Calculated properties

distorted, bare (100) slab of cubic TaN, surface Ta atom (bonded to 5 N, and to Si of the adsorbate; 0.5 Å below the adsorbate-free surface's top heavy atom; one of 2 alike) beside reacted Si2H6 (split into 2 × SiH3 (on Ta)), coverage 0.65 × 10¹⁴ cm⁻² by PBEsol ΔSCF on r2SCAN+rVV10 geometries (remark: its lab check passed, but had no case like this; the thin slab distorts; the surface is metastable, as it has a lower form; the slab is probably too thin, so it may be 0.4 eV off; other products may be lower) -> tantalum 4f7/2 core-electron binding energy shift (ΔCEBE) from the same level in the substrate -0.47 eV